Simulation summary

Compound; Symmetry; Functional; Compression modulus [GPa]
Sc4O4TeS2; Amm2; r²SCAN; 110
orthorhombic LaCo2AsN; No. 63; r²SCAN; 139
elpasolite Cs2LiTmCl6; -; r²SCAN; 24
rhombohedral ordered Mg0.8Cd0.2Se; No. 160; r²SCAN; 50
monoclinic IrAl2Si2; No. 12; PBEsol; 146
Ba3NiO5; I4/mcm; r²SCAN; 78
triclinic Zr11VO24; No. 1; r²SCAN; 203
LaCuOSe; P4/nmm; r²SCAN; 83
orthorhombic SiPN3; No. 31; r²SCAN; 151
rhombohedral Sc2Ni3Si; No. 166; r²SCAN; 157
monoclinic Mg(SCN)2; No. 12; r²SCAN; 16
orthorhombic Sr2IrO5; No. 62; r²SCAN; 100